- intermetallic ZrFe2 (#141), Sc-for-Zr substitution, under -1.5% of biaxial strain in the (001) plane, 1 in 8: PBEsol density of states N(E) averaged over approximately EF ± 0.4 eV 0.953 states/eV per atom, spin polarisation near the Fermi level -13.98 %, net magnetic moment of the simulation cell (spin only) 22.86 μB, maximum site-projected spin moment 1.688 μB
- Sc5Sn2Sb (I4/mcm): v2-sregTM (remark: doubtful: the average over energy may be far from the value at the Fermi level itself, and can even change the other way) density of states N(E) averaged over approximately EF ± 0.4 eV 1.131 states/eV per atom
- In7GaSe8, neutral Se vacancy (site 1 of 4) in a sheet, 32-atom cell: r2SCAN+D3(BJ)-ATM calculated maximum gap around the Fermi energy 0.973 eV, calculated energy gap between occupied and unoccupied states 0.973 eV
- intermetallic Ca2Pt2GaSn3 (#8): PET-MAD-S 1.6 (machine-learned potential) bulk elastic modulus 63 GPa
- Mg2GeSi2O8 (#12), neutral Mg vacancy, 26-atom cell, from the pure elements: PBEsol formation energy E_f 8.91 eV
- hafnium zirconium niobium nitride Hf2ZrNbN4 (#166): HSE06 calculated band gap Eg 0.00 eV
- TaRh3, (0001) film, about 11 Å thick, with Cu for the outermost Rh: SOGGA E_vac − EF 4.60 eV
- intermetallic Ag7Cu2 (#148): PBEsol density of states N(E) averaged over approximately EF ± 0.2 eV 0.269 states/eV per atom